Crystal & Case & Theory & Remark & Result \\
\hline
gaseous SnH(NMe2)2 & name: bis(dimethylamido)hydridotin & G0W0@ωB97X-D3(BJ)//ωB97X-D3(BJ) & not checked against measurements & vertical ionization energy from occupied level 1 (counted from the HOMO, degenerate levels as one) 7.2 eV; vertical ionization energy from occupied level 2 (counted from the HOMO, degenerate levels as one) 7.8 eV; vertical ionization energy from occupied level 3 (counted from the HOMO, degenerate levels as one) 8.4 eV; vertical ionization energy from occupied level 4 (counted from the HOMO, degenerate levels as one) 8.6 eV; vertical ionization energy from occupied level 5 (counted from the HOMO, degenerate levels as one) 9.4 eV; vertical ionization energy from occupied level 6 (counted from the HOMO, degenerate levels as one) 11.0 eV \\
gaseous Ti(OtBu)4 & name: tetrakis(tert-butoxo)titanium & G0W0@ωB97X-D3(BJ)//ωB97X-D3(BJ) & not checked against measurements & vertical ionization energy from occupied level 1 (counted from the HOMO, degenerate levels as one) 9.4 eV; vertical ionization energy from occupied level 2 (counted from the HOMO, degenerate levels as one) 9.6 eV; vertical ionization energy from occupied level 3 (counted from the HOMO, degenerate levels as one) 10.1 eV; vertical ionization energy from occupied level 4 (counted from the HOMO, degenerate levels as one) 10.4 eV; vertical ionization energy from occupied level 5 (counted from the HOMO, degenerate levels as one) 10.7 eV; vertical ionization energy from occupied level 6 (counted from the HOMO, degenerate levels as one) 12.2 eV \\
gaseous HiPr-amd & name: N,N'-diisopropylacetamidine & G0W0@ωB97X-D3(BJ)//ωB97X-D3(BJ) & - & vertical ionization energy from occupied level 1 (counted from the HOMO, degenerate levels as one) 8.2 eV; vertical ionization energy from occupied level 2 (counted from the HOMO, degenerate levels as one) 8.9 eV; vertical ionization energy from occupied level 3 (counted from the HOMO, degenerate levels as one) 11.0 eV; vertical ionization energy from occupied level 4 (counted from the HOMO, degenerate levels as one) 11.8 eV; vertical ionization energy from occupied level 5 (counted from the HOMO, degenerate levels as one) 12.2 eV; vertical ionization energy from occupied level 6 (counted from the HOMO, degenerate levels as one) 12.6 eV \\
gaseous Pt(OAc) & name: (acetato)platinum & G0W0@ωB97X-D3(BJ)//ωB97X-D3(BJ) & not checked against measurements & vertical ionization energy from occupied level 1 (counted from the HOMO, degenerate levels as one) 8.6 eV; vertical ionization energy from occupied level 2 (counted from the HOMO, degenerate levels as one) 8.7 eV; vertical ionization energy from occupied level 3 (counted from the HOMO, degenerate levels as one) 8.8 eV; vertical ionization energy from occupied level 4 (counted from the HOMO, degenerate levels as one) 9.1 eV; vertical ionization energy from occupied level 5 (counted from the HOMO, degenerate levels as one) 9.3 eV; vertical ionization energy from occupied level 6 (counted from the HOMO, degenerate levels as one) 9.5 eV \\
gaseous AlCl2(OH) & name: dichloro(hydroxo)aluminium & G0W0@ωB97X-D3(BJ)//ωB97X-D3(BJ) & - & vertical ionization energy from occupied level 1 (counted from the HOMO, degenerate levels as one) 12.1 eV \\
gaseous MgMe(NH2) & name: amido(methyl)magnesium & G0W0@ωB97X-D3(BJ)//ωB97X-D3(BJ) & - & vertical ionization energy from occupied level 1 (counted from the HOMO, degenerate levels as one) 8.8 eV \\
gaseous W(CO)5(NCMe) & name: (acetonitrile)pentacarbonyltungsten & G0W0@ωB97X-D3(BJ)//ωB97X-D3(BJ) & not checked against measurements & vertical ionization energy from occupied level 1 (counted from the HOMO, degenerate levels as one) 7.2 eV; vertical ionization energy from occupied level 2 (counted from the HOMO, degenerate levels as one) 7.6 eV; vertical ionization energy from occupied level 3 (counted from the HOMO, degenerate levels as one) 13.3 eV; vertical ionization energy from occupied level 4 (counted from the HOMO, degenerate levels as one) 13.6 eV; vertical ionization energy from occupied level 5 (counted from the HOMO, degenerate levels as one) 13.8 eV; vertical ionization energy from occupied level 6 (counted from the HOMO, degenerate levels as one) 14.4 eV \\
gaseous GeMe3(NEtMe) & name: (ethylmethylamino)trimethylgermane & G0W0@ωB97X-D3(BJ)//ωB97X-D3(BJ) & - & vertical ionization energy from occupied level 1 (counted from the HOMO, degenerate levels as one) 8.0 eV; vertical ionization energy from occupied level 2 (counted from the HOMO, degenerate levels as one) 10.6 eV; vertical ionization energy from occupied level 3 (counted from the HOMO, degenerate levels as one) 11.1 eV; vertical ionization energy from occupied level 4 (counted from the HOMO, degenerate levels as one) 12.3 eV; vertical ionization energy from occupied level 5 (counted from the HOMO, degenerate levels as one) 12.9 eV; vertical ionization energy from occupied level 6 (counted from the HOMO, degenerate levels as one) 13.7 eV \\
gaseous TiCl2(NH2)2 & name: diamidodichlorotitanium & G0W0@ωB97X-D3(BJ)//ωB97X-D3(BJ) & not checked against measurements & vertical ionization energy from occupied level 1 (counted from the HOMO, degenerate levels as one) 10.2 eV; vertical ionization energy from occupied level 2 (counted from the HOMO, degenerate levels as one) 10.7 eV; vertical ionization energy from occupied level 3 (counted from the HOMO, degenerate levels as one) 11.4 eV; vertical ionization energy from occupied level 4 (counted from the HOMO, degenerate levels as one) 11.8 eV; vertical ionization energy from occupied level 5 (counted from the HOMO, degenerate levels as one) 11.9 eV; vertical ionization energy from occupied level 6 (counted from the HOMO, degenerate levels as one) 12.1 eV \\
gaseous YO & name: yttrium monoxide & G0W0@ωB97X-D3(BJ)//ωB97X-D3(BJ) & not checked against measurements & vertical ionization energy from occupied level 1 (counted from the HOMO, degenerate levels as one) 6.3 eV; vertical ionization energy from occupied level 2 (counted from the HOMO, degenerate levels as one) 9.6 eV; vertical ionization energy from occupied level 3 (counted from the HOMO, degenerate levels as one) 10.0 eV; vertical ionization energy from occupied level 4 (counted from the HOMO, degenerate levels as one) 24.0 eV; vertical ionization energy from occupied level 5 (counted from the HOMO, degenerate levels as one) 32.7 eV \\
gaseous B(O)H & name: hydridooxoboron & G0W0@ωB97X-D3(BJ)//ωB97X-D3(BJ) & - & vertical ionization energy from occupied level 1 (counted from the HOMO, degenerate levels as one) 13.6 eV; vertical ionization energy from occupied level 2 (counted from the HOMO, degenerate levels as one) 15.2 eV; vertical ionization energy from occupied level 3 (counted from the HOMO, degenerate levels as one) 17.5 eV \\
gaseous Zr(CF3)(OMe)3 & name: trimethoxo(trifluoromethyl)zirconium & G0W0@ωB97X-D3(BJ)//ωB97X-D3(BJ) & not checked against measurements & vertical ionization energy from occupied level 1 (counted from the HOMO, degenerate levels as one) 10.1 eV; vertical ionization energy from occupied level 2 (counted from the HOMO, degenerate levels as one) 10.7 eV; vertical ionization energy from occupied level 3 (counted from the HOMO, degenerate levels as one) 11.1 eV; vertical ionization energy from occupied level 4 (counted from the HOMO, degenerate levels as one) 11.7 eV; vertical ionization energy from occupied level 5 (counted from the HOMO, degenerate levels as one) 14.0 eV; vertical ionization energy from occupied level 6 (counted from the HOMO, degenerate levels as one) 14.5 eV \\
gaseous BCl2(dmp) & name: dichloro(3-dimethylaminopropyl)borane & G0W0@ωB97X-D3(BJ)//ωB97X-D3(BJ) & - & vertical ionization energy from occupied level 1 (counted from the HOMO, degenerate levels as one) 10.0 eV; vertical ionization energy from occupied level 2 (counted from the HOMO, degenerate levels as one) 10.2 eV; vertical ionization energy from occupied level 3 (counted from the HOMO, degenerate levels as one) 10.7 eV; vertical ionization energy from occupied level 4 (counted from the HOMO, degenerate levels as one) 10.9 eV; vertical ionization energy from occupied level 5 (counted from the HOMO, degenerate levels as one) 12.1 eV; vertical ionization energy from occupied level 6 (counted from the HOMO, degenerate levels as one) 12.6 eV \\
gaseous PClBr2 & name: dibromochlorophosphine & G0W0@ωB97X-D3(BJ)//ωB97X-D3(BJ) & - & vertical ionization energy from occupied level 1 (counted from the HOMO, degenerate levels as one) 10.1 eV; vertical ionization energy from occupied level 2 (counted from the HOMO, degenerate levels as one) 10.8 eV; vertical ionization energy from occupied level 3 (counted from the HOMO, degenerate levels as one) 11.1 eV; vertical ionization energy from occupied level 4 (counted from the HOMO, degenerate levels as one) 11.4 eV; vertical ionization energy from occupied level 5 (counted from the HOMO, degenerate levels as one) 12.2 eV; vertical ionization energy from occupied level 6 (counted from the HOMO, degenerate levels as one) 12.5 eV \\
gaseous InH2(tBu) & name: (tert-butyl)dihydridoindium & G0W0@ωB97X-D3(BJ)//ωB97X-D3(BJ) & - & vertical ionization energy from occupied level 1 (counted from the HOMO, degenerate levels as one) 8.7 eV \\
gaseous Mn(MeCp) & name: (methylcyclopentadienyl)manganese & G0W0@ωB97X-D3(BJ)//ωB97X-D3(BJ) & not checked against measurements & vertical ionization energy from occupied level 1 (counted from the HOMO, degenerate levels as one) 6.9 eV; vertical ionization energy from occupied level 2 (counted from the HOMO, degenerate levels as one) 8.1 eV; vertical ionization energy from occupied level 3 (counted from the HOMO, degenerate levels as one) 8.3 eV; vertical ionization energy from occupied level 4 (counted from the HOMO, degenerate levels as one) 8.6 eV; vertical ionization energy from occupied level 5 (counted from the HOMO, degenerate levels as one) 8.8 eV; vertical ionization energy from occupied level 6 (counted from the HOMO, degenerate levels as one) 11.9 eV \\